Simulation summary

With PBEsol, we obtain for WCo2 (C2/m) (on the lattice of TaCo2) a bulk modulus of 242 GPa.